Calculated properties

## La2AsSe in C2/c
r2SCAN results
mean density of states in a window of roughly ±0.4 eV centred on EF: 0.417 states/eV per atom

## Fr2Na3Br5 in C2/m
PBEsol results
G_Hill: 7.29 GPa
VRH-averaged elastic modulus E: 18.99 GPa
Poisson's ratio (Hill): 0.302
polycrystalline P-wave velocity: 2.437 km s⁻¹
vt (polycrystal): 1.298 km s⁻¹

## Au2Ho (001) in I4/mmm, 4.5 Å thick film
r2SCAN results
spin polarisation of the electronic states near the Fermi level: -72.92 %
largest single-site spin moment (m_max): 3.688 μ_B

## Co3Si, (100) film, thickness ~8 Å, Rh replacing the outermost Co atoms
HSE12s results
remark: doubtful
work function φ: 4.78 eV

## Zn6Cd2S5Te3 in P3m1, copper incorporated on the zinc sublattice (Cu_{Zn}) (site 5 of 6), 1 in every 18 substituted
BEEF-vdW results
remark: doubtful: it includes the strain energy of another functional's geometry
ΔE_sub: 0.85 eV

## GeSiN2O (010) in Cc, 5.6 Å thick film
LDA results
ionisation energy: 6.63 eV

## Li2Sb in P31c, Cd substituting for Li (13-fold site), 1 in 36
r2SCAN results
lattice parameter along the a axis: 7.905 angstrom
length of lattice vector c: 6.604 angstrom
mean dopant–neighbour distance over the 13 closest atoms: 3.141 angstrom
per-atom volume change ΔV/V0: 0.094 %

## Ir3Nb2Mg (110) in P4/mmm, 4.1 Å thick film
HSE03 results
calculated band-gap energy: 0.00 eV